the titanium technetium silicide TiTc2Si in Fm-3m, cubic was studied in r2SCAN meta-GGA, where its B0 equals 246 GPa.